Simulation summary

With LAK on r2SCAN geometries, we obtain for a Ga atom (bonded to 4 O; 3.49 Å from the defect) at interstitial H (charge -1; as H on metal; nearest metals Zn at 1.7 Å, In at 1.9 Å, Zn at 3.0 Å, Ga at 3.3 Å and Ga at 3.5 Å) in amorphous InGaZnO4 of low density (5.53 g/cm³) (remark: such values missed their lab check; a learned potential made the glass; usually not the lowest form at this charge) a quadrupole interaction constant C_Q of the ⁷¹Ga nucleus of 24.1 MHz.

Calculations on one NH3 molecule in amorphous SiO2 (low density) (energetically preferred site in one glass model, centered 2.39 Å from the nearest atom of the unperturbed network, closest approach N–Si at 1.98 Å, guest at rest) with r2SCAN+rVV10 (remark: the glass is a bond-switching model) yield a harmonic vibrational frequency of the guest's 7th highest mode with the glass atoms frozen of 770 cm-1, a harmonic vibrational frequency of the guest's 8th highest mode with the glass atoms frozen of 750 cm-1, a harmonic vibrational frequency of the guest's 9th highest mode with the glass atoms frozen of 420 cm-1, a harmonic vibrational frequency of the guest's 10th highest mode with the glass atoms frozen of 220 cm-1, a harmonic vibrational frequency of the guest's 11th highest mode with the glass atoms frozen of 210 cm-1 and a harmonic vibrational frequency of the guest's 12th highest mode with the glass atoms frozen of 200 cm-1.